Calculated properties

r²SCAN+rVV10 and r²SCAN run on C₄H₆FN₃Zn [I4̄2d, no. 122] finished: vibrational frequency with the highest IR intensity = 1427 cm-1, intensity of the strongest IR band = 235 km/mol, sum of infrared (IR) band intensities = 1500 km/mol, frequency of the highest polar LO mode = 3146 cm-1
r²SCAN run on Pr₄K₅Si₄O₁₆F [I4̄, no. 82] (remark: without LO-TO splitting) finished: top zone-centre optical mode = 944 cm-1
r²SCAN run on BiSeO₃Cl [Pnma, no. 62], temperature: 300 K finished: cubic anharmonic force as a percentage of the harmonic force at classical thermal displacements = 15, percentage share of four-phonon interactions in the scattering of heat-conducting phonons = 16, tunnelling contribution as a percentage of thermal conductivity = 31
r²SCAN+rVV10 run on PtBa₆S₅ [C2/m, no. 12], temperature: 600 K finished: wavenumber below which modes carry 50% of the heat in a polycrystal with 100 nm grains = 40 cm-1, wavenumber below which modes carry 90% of the heat in a polycrystal with 100 nm grains = 104 cm-1
r²SCAN + SOC run on NaSi (sodium monosilicide) [C2/c, no. 15], p-type conduction finished: thermoelectric power (TEP) at 600 K with doping of 1e+18 per cubic centimetre = 678 uV/K, thermoelectric power (TEP) at 600 K with doping of 1e+19 per cubic centimetre = 480 uV/K, thermoelectric power (TEP) at 600 K with doping of 1e+20 per cubic centimetre = 283 uV/K, thermoelectric power (TEP) at 600 K with doping of 1e+21 per cubic centimetre = 107 uV/K
r²SCAN+rVV10 run on MgHg2Te3 [Cmc21], at 300 K finished: wavenumber below which modes carry 50% of the heat in a polycrystal with 100 nm grains = 25 cm-1, wavenumber below which modes carry 90% of the heat in a polycrystal with 100 nm grains = 74 cm-1
HSE06 + SOC run on In₄MgCaS₈ [R3m, no. 160] finished: conductivity-to-relaxation-time ratio (undoped, a direction, 900 K) = 0.00082 ×10¹⁸ per Ω m s, undoped electrical conductivity over relaxation time along the c axis at 900 K = 0.00091 ×10¹⁸ per Ω m s
r²SCAN + SOC run on SrZnO₂ (strontium zincate) [Pnma, no. 62], negative charge carriers (e⁻) finished: peak τ-scaled power factor σS²/τ at 300 K = 2.4 ×10¹⁰ W/(m K² s), peak τ-scaled power factor σS²/τ at 600 K = 6.7 ×10¹⁰ W/(m K² s), peak τ-scaled power factor σS²/τ at 900 K = 12 ×10¹⁰ W/(m K² s)
r²SCAN run on RbZn2(BO3)Cl2 [R32] finished: static dielectric constant ε0 = 5
r²SCAN run on Li₈N₂Te [I4₁md, no. 109] finished: frequency of the highest polar LO mode = 638 cm-1
r²SCAN+U run on NiBaAtO₆ [C2, no. 5], temperature: 600 K finished: lattice contribution to the thermal conductivity parallel to a = 2.6 W/m-K, κL along b = 2.4 W/m-K, phonon thermal conductivity parallel to c = 1.6 W/m-K
r²SCAN run on ZrY₄N₅ [I4/m, no. 87] finished: transition temperature Tc calculated with μ* set to 0.10 = 0.65 K, transition temperature Tc calculated with μ* set to 0.16 = 0.00 K
r²SCAN run on RhGaO₃ [R3̄, no. 148], temperature: 300 K finished: lattice contribution to the thermal conductivity parallel to a = 20 W/m-K, κL along b = 20 W/m-K, phonon thermal conductivity parallel to c = 18 W/m-K
r²SCAN run on Co₂BaGe₂ [I4/mmm, no. 139] finished: slope of ω(P) for the highest-energy phonon = 5.3 cm-1/GPa, Grüneisen parameter of the highest-frequency mode = 1.10, minimum mode Grüneisen parameter γ_min (ω ≥ 50 cm-1) = 0.84, B = 57 GPa
HSE run on Ag₂La₂O₂SeS [P4mm, no. 99] finished: high-frequency dielectric constant ε∞ = 6.10, index of refraction = 2.47, Δn = 0.078, below-gap reflectance = 0.179, αel = 23.4 Å³ per formula unit
r²SCAN and r²SCAN+rVV10 run on C2H4Cl2Pt [P-1] finished: static dielectric constant ε0 = 4